Relaxed structures from a DFT study of N on O's site next to Si on Y's site in Y2O3 (Ia-3); on the Y site with 6 O at 2.25 to 2.33 Å

They can include metastable forms, forms that only their symmetry keeps from distorting, and reference structures, such as a clean host or a free molecule. Many lattices were held, and may come from another functional. Learned potentials proposed many of the starting structures, and made any amorphous part.

A supercell with the defect (1 N, 95 O, 1 Si and 63 Y atoms, charge +2), relaxed in r2SCAN:
160
Lattice="0 -10.6089 -10.6089 -10.6089 10.6089 0 10.6089 0 -10.6089" pbc="T T T"
O 6.788 -6.668 -20.178
O 9.6 -9.133 -19.873
O 1.352 -1.01 -19.729
Y 7.612 -5.294 -18.567
Y -2.292 0.006 -18.576
Y 5.3 -2.641 -18.244
Y 0.003 2.651 -18.233
O 9.234 -6.338 -17.41
O 3.934 -4.262 -17.408
O 1.373 1.05 -17.405
O 6.351 -6.79 -17.292
O 1.042 -3.825 -17.287
O -1.037 -1.496 -17.303
O 6.795 -3.914 -16.957
O 3.806 -1.379 -16.986
O -1.501 1.379 -16.965
Y 7.958 -7.614 -15.923
Y 0.005 -5.303 -15.916
Y 5.315 -5.299 -15.92
Y 2.652 -2.994 -15.92
Y -2.635 -2.332 -15.933
Y 0 0 -15.914
Y 2.645 2.309 -15.918
O 3.831 -6.741 -14.856
O -1.488 -3.941 -14.875
O 9.117 -3.927 -14.862
O 1.492 -1.382 -14.871
O -3.863 1.371 -14.876
O -4.258 -1.51 -14.563
O 4.254 -3.829 -14.538
O 6.366 -1.49 -14.54
O 1.041 1.491 -14.537
O -1.043 3.812 -14.543
O 3.833 -9.841 -14.441
O 6.666 -6.378 -14.408
O 1.375 -4.274 -14.415
O -1.389 -1.05 -14.426
O 3.927 1.041 -14.433
Y 5.31 -7.957 -13.602
Y 0.001 -2.647 -13.604
Y -2.333 -5.277 -13.263
Y 2.994 -5.302 -13.272
Y -3.01 -0.008 -13.276
Y 2.306 0.003 -13.264
Y 7.61 0.006 -13.261
Y -2.312 5.288 -13.266
Y -5.317 -2.668 -12.962
N 1.668 -9.529 -12.865
Y -0.087 -7.882 -12.892
Y 5.299 -2.645 -12.928
Y -0.004 2.647 -12.92
O -6.948 -0.897 -12.368
O 1.371 -6.386 -12.077
O 6.672 -4.255 -12.119
O -3.945 -4.232 -12.129
O 3.927 -1.04 -12.103
O -1.398 1.03 -12.1
O 1.375 4.268 -12.111
O 4.286 -6.773 -11.996
O -1.063 -3.792 -11.983
O 1.035 -1.487 -11.982
O -4.28 1.497 -11.999
O 6.35 1.491 -11.988
O 4.259 3.83 -11.992
O -1.077 6.741 -12.005
O 3.796 -3.928 -11.66
O -3.921 -1.365 -11.671
O 6.804 -1.376 -11.659
O -1.52 -6.647 -11.641
O 1.483 1.38 -11.649
O -1.495 3.908 -11.646
Y 10.531 -0.126 -10.67
Y 2.714 -7.519 -10.612
Y -0.018 -5.273 -10.593
Y 5.326 -5.281 -10.628
Y -2.676 -2.968 -10.608
Y -8.029 -2.334 -10.615
Y 2.648 -2.302 -10.615
Y -5.34 0.047 -10.623
Y -0.007 0.006 -10.612
Y 5.306 -0.001 -10.609
Y -2.656 2.305 -10.612
Y 7.945 2.314 -10.594
Y 2.653 2.995 -10.614
Y -0.002 5.292 -10.606
Y -2.654 7.597 -10.628
O 1.481 -3.913 -9.553
O -6.898 1.386 -9.645
O 3.811 1.381 -9.553
O -3.824 3.918 -9.57
O -1.505 9.23 -9.587
O -1.518 -1.363 -9.545
O 1.509 6.666 -9.541
O 1.055 -6.801 -9.253
O -6.362 -1.471 -9.304
O -4.265 -3.801 -9.242
O 4.255 -1.492 -9.234
O -1.068 1.496 -9.202
O 1.047 3.795 -9.22
O -4.251 6.789 -9.244
O -1.386 -4.234 -9.114
O 1.369 -1.021 -9.107
O -3.978 1.022 -9.132
O 6.689 1.054 -9.11
O -6.701 4.269 -9.149
O 3.927 4.268 -9.125
O -1.372 6.35 -9.119
Y 0.003 -2.634 -8.292
Y -5.314 2.66 -8.305
Y 5.309 2.667 -8.307
Y 0.004 7.948 -8.299
Y -7.64 0.002 -7.967
Y 2.996 -0.005 -7.965
Y -2.981 5.291 -7.967
Y 2.318 5.294 -7.95
Y 2.294 -5.286 -7.944
Y -2.311 0.005 -7.94
Y 0.011 2.644 -7.6
Y -5.297 7.936 -7.64
O -3.914 -1.048 -6.799
O -1.369 4.236 -6.799
O -6.686 6.347 -6.79
O -3.91 9.536 -6.833
O 1.063 -3.765 -6.659
O 1.389 1.024 -6.692
O -6.356 1.491 -6.712
O 4.273 1.503 -6.66
O -4.259 3.786 -6.701
O -0.988 -1.456 -6.63
O 3.818 -1.385 -6.375
O -9.119 3.941 -6.354
O -3.806 6.661 -6.364
O -1.439 1.356 -6.272
O 1.508 3.895 -6.323
Y -5.252 10.565 -5.378
Y -0.001 -5.289 -5.3
Y -2.643 -2.317 -5.29
Y -5.31 0 -5.316
Y -0.007 0.005 -5.255
Y 2.693 2.307 -5.322
Y -2.662 2.991 -5.301
Y -5.298 5.282 -5.318
Y -7.895 7.621 -5.295
O -3.812 1.372 -4.268
O -6.801 3.925 -4.264
O 1.905 -1.173 -3.93
O -1.035 3.788 -3.926
O -6.325 6.775 -3.949
O -1.309 -1.047 -3.777
O -3.921 4.254 -3.821
O -9.211 6.418 -3.819
O 1.154 1.526 -3.706
Y -5.311 2.649 -2.996
Y 0.017 -2.671 -2.911
Si 2.741 -0.123 -2.918
Y -7.617 5.303 -2.66
O -1.382 1.074 -1.482
O -9.76 8.862 -1.163
O -6.795 6.736 -1.077
Y -5.315 5.32 -0.003
